| Compound | Symmetry | Case | Method | Remark | Cleavage energy [J/m2] |
|---|---|---|---|---|---|
| Hf2ZrSSe5 | Cm | nanosheet, 2 layers | rev-vdW-DF2 | - | 0.32 |
| C | R-3m | sheet, 3 layers | rev-vdW-DF2 | doubtful: the k-mesh, or the interpolation on it, may be too coarse | 0.40 |
| α-AgF2 | - | nanosheet, 2 layers | DFT-LDA | - | 0.68 |
| 1T-CrTe2 | - | nanosheet, 1 layer | rVV10 | - | 0.57 |